Simulation summary

According to LDA (VWN), SrNiCu2 (space group R3m, no. 160) has a calculated bandgap energy of 0.00 eV.
At the SG4 level, Zr5Ru (space group Cmmm) shows an average DOS within approximately ±0.2 eV of the Fermi level of 1.108 states/eV per atom.